| Compound | Space group | Case | Functional | Remark | Result | observed |
|---|---|---|---|---|---|---|
| HfZrN | Cmmm | (100) surface, 3.7 Å film | r2SCAN | - | mean nearest-neighbour (NN) spacing 2.193 Å; slab thickness between the outermost nuclei 2.808 Å; smallest interatomic separation 2.157 Å | - |
| Ti3IrSi4 | Pm | Ge substituting for Si (site 2 of 4), 25% Ge | vdW-DF | doubtful: the average over energy may be far from the value at the Fermi level itself, and can even change the other way | density of electronic states g(E) within roughly 0.4 eV on either side of the Fermi level 0.550 states/eV per atom | - |
| C15 YIr₂ | - | neutral V_Y center, Y-rich environment, 24 atoms per supercell | PBE | doubtful: it includes the strain energy of another functional's geometry | ΔEf 3.8 eV | - |
| Hf₂TiC₃(10-10) surface | P-3m1 | t_film = 5.5 Å | PBEsol | - | electron work function 3.8 eV | - |
| LiInO₂(110) surface | I4₁/amd | t_film = 4.6 Å | PBEsol | - | theoretical Eg (direct) 1.412 eV | - |
| Fe2PtNi3 | P4/mmm | (110) surface, 7.3 Å film | WC | - | density of electronic states g(E) within roughly 0.2 eV on either side of the Fermi level 1.094 states/eV per atom; spin polarization near the Fermi level -65.69 %; max. atomic spin moment ms 3.071 Bohr magnetons | - |
| 4H-Ge(10-10) surface | - | 6.9 Å layer with hydrogen surface passivation | HSE06 | - | theoretical Eg 1.7 eV | - |
| RuPtO4 | Cmmm | (100) surface, 9.7 Å film | PBE | - | magnetization M 0.0 μB/atom | - |
| MnO | R-3m | neutral V_O center, 28 atoms/cell | PBE | - | max. atomic spin moment ms 4.328 Bohr magnetons | - |
| AlCu(10-10) surface | R-3m | t_film = 6.4 Å | PBEsol | - | mean nearest-neighbour (NN) spacing 2.486 Å; slab thickness between the outermost nuclei 5.063 Å; smallest interatomic separation 2.463 Å | - |
| Re₃MoO₁₂ | Im-3m | neutral V_O center (next to 2 Re), pure-element reservoirs, 32-atom supercell | PBEsol | doubtful: it includes the strain energy of another functional's geometry | ΔEf 4.4 eV | - |
| Pb₃S₂Se | Immm | - | PBEsol | - | theoretical Eg (direct) 0.169 eV | - |
| SnCdTe₂(11-20) surface | R-3m | t_film = 4.3 Å | LDA | - | mean nearest-neighbour (NN) spacing 2.788 Å; slab thickness between the outermost nuclei 2.441 Å; smallest interatomic separation 2.759 Å | - |
| MgScGaO4 | R3m | (11-20) surface, 4.9 Å film | RPBE | - | E_vac − E_CBM 2.0 eV | - |
| GaAl₂BP₄ | Pm | As_P center (site 6 of 8), 1 out of 16 | PBE0@PBE | - | theoretical maximum gap around the Fermi energy 2.220 eV; theoretical HOMO-LUMO gap 2.220 eV | - |
| VSn4S10 | C2/m | - | r2SCAN | - | magnetization M 0.1 μB/atom | - |
| NaLi₂Sb | P6₃mc | - | MACE-MPA-0+D3(BJ) (machine-learned potential) | - | enthalpy of formation -0.6 eV per atom | - |
| SnGeSiN₄ | Pm | Sb_Sn center (site 1 of 2), 1 out of 4 | PBE+D3(BJ) | - | theoretical maximum gap around the Fermi energy 1.098 eV; theoretical HOMO-LUMO gap 0.000 eV | - |
| NbCo₂Al(110) surface | P4/mmm | t_film = 5.9 Å | r2SCAN | - | mean nearest-neighbour (NN) spacing 2.497 Å; slab thickness between the outermost nuclei 4.460 Å; smallest interatomic separation 2.439 Å | - |
| SnP₃ | R-3m | neutral Sn_P center, P-rich environment, 32 atoms per supercell | PET-MAD-S 1.6 (machine-learned potential) | - | ΔEf 0.5 eV | - |
| ordered W₀.₅Mo₀.₅Te₂ | Cm | - | r2SCAN+D3(BJ) | - | cell length a 14.31 Å; unit-cell edge length b 3.542 Å; unit cell dimension c 6.136 Å; ρ_calc 8.525 g/cc; mean nearest-neighbour (NN) spacing 2.718 Å; β (conventional cell) 98.23 degrees | - |
| sphalerite-type CdTe | - | - | PBEsol | - | longitudinal wave speed cL in a polycrystal 3.215 km s⁻¹; aggregate shear-wave velocity VS 1.558 km s⁻¹; θD from the mean sound velocity 160.7 K | longitudinal speed of sound = 3.08 km/s, transverse speed of sound = 1.7 km/s (zincblende, 300 K), Debye temperature = 158 K (sphalerite, best fit to thermal property data) |
| In₃As₂Sb | Cm | - | MACE-MPA-0 (machine-learned potential) | - | bulk elastic modulus 46 GPa | - |
| LuOF(0001) surface | R-3m | t_film = 12.4 Å | LDA | - | surface energy per unit area 1.3 J/m² | - |
| CaRuO₃(100) surface | Pnma | t_film = 11.1 Å | PBEsol | - | surface energy per unit area 1.4 J/m² | - |
| vacancy-ordered double perovskite Rb₂TeBr₆ | Fm-3m | Cs_Rb center, 1 out of 8 | r2SCAN | - | cell length a 10.89 Å; avg. dopant–NN distance (12 neighbors) 3.885 Å; lattice volume change on a per-atom basis 0.705 % | - |
| NiSi₂ | Fm-3m | Sb_Si center, 1 out of 16 | PBE | - | substitution energy E_sub 1.7 eV | - |
| Zn4Te3Se | P-43m | - | PBEsol | - | conduction-band effective mass 0.08 mₑ | - |
| chalcopyrite MgSnAs₂ | I-42d | neutral V_As center, pure-element reservoirs, 32-atom supercell | PET-OMat-S (machine-learned potential) | - | ΔEf 1.6 eV | - |
| PdNiSi₂(010) surface | P2₁/m | t_film = 6.8 Å | PBE | - | mean nearest-neighbour (NN) spacing 2.290 Å; slab thickness between the outermost nuclei 4.985 Å; smallest interatomic separation 2.214 Å | - |
| SiAl₇ | P4/mmm | - | PBEsol | - | density of electronic states g(E) within roughly 0.4 eV on either side of the Fermi level 0.412 states/eV per atom | - |
| CoAl6 | C2/m | - | r2SCAN | - | density of electronic states g(E) within roughly 0.2 eV on either side of the Fermi level 0.398 states/eV per atom | - |